Simulation summary

According to DFT-r2SCAN, Cu₄P₂O₉ in No. 62 has a largest spin moment on one atom of 0.723 μB.
At the DFT-HSE06 level, La₂Mn₂O₅ in No. 55 (+3% shear strain between [001] and [010]) shows a largest spin moment on one atom of 3.988 μB.
According to rVV10, MnRe₂O₈ (manganese perrhenate) in No. 164 (remark: not the ground state) has a largest spin moment on one atom of 4.148 μB.
At the DFT-HSE06 level, ordered Ba₀.₅Sr₀.₅RuO₃ in No. 44 shows a largest spin moment on one atom of 1.431 μB.